First-principles data

HSE06 hybrid DFT run on Cr2Te3 (#148) finished: calculated band gap = 0.00 eV
r2SCAN meta-GGA run on Rh2CoAs (#139), on the lattice of Rh2CoSb finished: calculated band gap = 0.00 eV
GGA-PBEsol run on CdAl2SiO6 (#146) finished: calculated band gap = 3.47 eV
r2SCAN-L run on MnGaGe (P4/nmm), spins ferromagnetic finished: calculated band gap = 0.00 eV
HSE06+D3 run on C10H6Te2 (#2) finished: calculated band gap = 2.78 eV
OFR2 run on NbMnPtAl (F-43m) finished: calculated band gap = 0.00 eV
GGA-PBEsol run on Co5Cu (P2/m) finished: calculated band gap = 0.00 eV
mBJ run on C5N4 (R3c), +2.25% shear strain between [1-100] and [11-20] finished: calculated band gap = 6.58 eV